Calculated properties

r2SCAN run on α-NdIr₂Si₂, (104) surface finished: surface energy γ = 1.79 J m-2